[phonons alone in PBEsol, at 300 K] ScNi2Si3 (#139): electron MFP at room temperature = 5.7 nm
[Boltzmann equation in PBEsol] chalcopyrite silver gallium ditelluride, temperature: 300: PBEsol-BTE ⟨κ_lat⟩ at room temperature = 2.47 W/m·K, PBEsol Boltzmann-transport lattice thermal conductivity κl along the lowest-κ direction at room temperature = 2.47 W/m·K, PBEsol-BTE phonon thermal conductivity anisotropy factor (maximum/minimum) at room temperature = 1.01, average phonon linewidth-to-frequency ratio at room temperature from the Boltzmann transport equation with PBEsol = 2.61 %, relative contribution of phonon coherences to the lattice thermal conductivity at room temperature (BTE, PBEsol) = 3.45 % [experiment: thermal conductivity = 1 W/(m K) (chalcopyrite, 300 K)]
[r²SCAN] ordered Hf0.5Zr0.5TiP (#107), (001) surface plane: surface energy σ = 2.18 J m⁻²
[r²SCAN] Sc2SeO6 (#19): calculated direct band gap = 3.11 eV
[r²SCAN] ordered HgSe0.8S0.2 (#160): ΔHf = -0.24 eV/atom
[r²SCAN] Ti4MoCo3 (#123): calculated density = 6.90 g/cm³, energy relative to competing phases = 30 meV per atom, cohesive energy of the solid = 5.12 eV/atom, DOS at EF = 0.66 per eV per atom
[AMSET without the carriers' screening of phonons (r2SCAN's bands fitted to HSE06's, without spin-orbit coupling)] OsSbTe (#14), temperature: 300, bands: hse06, carriers: electrons, doping: 19: electron mobility at room temperature (AMSET) = 19 cm²/(V s), electron mobility μe at room temperature along the second-highest-mobility axis (AMSET) = 13 cm²/(V s), fraction of electron scattering due to polar phonons in the pure crystal at room temperature = 82 %, electron POP scattering rate at room temperature (undoped crystal) = 45.5 per ps, electron drift mobility μ computed using AMSET at a carrier density of 10¹⁹ cm⁻³ and 300 K = 15 cm²/(V s), AMSET n-type conductivity at room temperature for n = 10¹⁹ cm⁻³ = 24 S/cm
[r²SCAN] Ga2AlTe3 (#12): calculated density = 4.66 g/cm³, energy relative to competing phases = -1 meV per atom, cohesive energy of the solid = 3.14 eV/atom